DFT results

Q: What does PBE+D3(BJ) give for ordered AlSe0.875S0.125 (space group Cm, no. 8)?
A: The mean Al-site bond distance (CN = 4) is 2.467 Å.

Task: estimate the r2SCAN result for Al6PAs5 (space group Cm, no. 8).
Answer: mean Al-site bond distance (CN = 4) 2.444 Å

Task: estimate the r2SCAN result for ordered AlP0.2As0.8 (space group Cm, no. 8).
Answer: mean Al-site bond distance (CN = 4) 2.441 Å

Task: estimate the r2SCAN result for Al3P2As (space group Cm).
Answer: mean Al-site bond distance (CN = 4) 2.399 Å

Task: estimate the r2SCAN+D3(BJ) result for AlSe (space group C2/m, no. 12).
Answer: mean Al-site bond distance (CN = 4) 2.484 Å

Task: estimate the rev-vdW-DF2 result for AlB3N2P2 (space group Cm, no. 8).
Answer: mean Al-site bond distance (CN = 4) 1.993 Å

Q: What does LDA give for AlGeSiO6 (space group P2, no. 3)?
A: The mean Al-site bond distance (CN = 4) is 1.724 Å.

Q: What does PBE give for Al6P5As (space group Cm, no. 8)?
A: The mean Al-site bond distance (CN = 4) is 2.467 Å.

Task: estimate the PBE result for Al3PAsSb (space group Cm).
Answer: mean Al-site bond distance (CN = 4) 2.525 Å

Q: What does PBE give for Cu2Al2SSe3 (space group C2)?
A: The mean Al-site bond distance (CN = 4) is 2.395 Å.

Task: estimate the PBE result for Al5PAs2Sb2 (space group Cm, no. 8).
Answer: mean Al-site bond distance (CN = 4) 2.551 Å

Task: estimate the r2SCAN result for YScAl4N6 (space group Cm, no. 8).
Answer: mean Al-site bond distance (CN = 4) 1.893 Å